DFT results

At the rev-vdW-DF2//r2SCAN+rVV10 level, the reaction O-H* + MoCl5 → O-MoCl4* + HCl on methylated amorphous SiO<sub>2</sub> with 2.8 Si-CH<sub>3</sub>/nm² and 1.4 OH/nm² (model of SiOCH) (supercell area of 1.45 nm²) (remark: r2SCAN+rVV10 missed its lab check on barriers; one patch of a glass that a learned potential made; the slab may have a lower form) shows an E<sub>a</sub> from the adsorbed state of 0.59 eV and a ΔE<sub>TS</sub> (vs. separated reactants) of -0.06 eV.
According to rev-vdW-DF2//r2SCAN+rVV10, the reaction Si-H* + CoCp2 → Si-Co(C5H5)* + CpH (ligand exchange on a hydrogen-ended surface) on Si(100)-(2×1):H, one H per surface dimer atom (surface supercell of 1.18 nm²) (remark: not checked against measurements; a spin crossing wasn't calculated) has an activation barrier from the adsorbed state of 1.41 eV, a relative energy of the transition state (zero = separated reactants) of 0.85 eV and a reverse barrier from an intermediate of 0.90 eV.